revPBE run on D0a Cu3Al, (100) surface, 4.2 Å film finished: work function = 4.5 eV
PBE run on rhombohedral NiFe in R-3m, (10-10) surface, 5.1 Å film finished: average nearest-neighbor distance = 2.450 angstrom, slab thickness between the outermost nuclei = 4.197 angstrom, smallest interatomic separation = 2.433 angstrom
PBE run on monoclinic GaAl5N6 in Cm, neutral Al vacancy (VAl) (site 2 of 5), 36-atom cell finished: mean outward relaxation of the nearest neighbours around the defect = 0.207 angstrom, maximum host-atom displacement Δr_max = 0.216 angstrom
r2SCAN run on cubic ordered Al0.75In0.25Sb in P-43m finished: volume per atom = 31 Å³/atom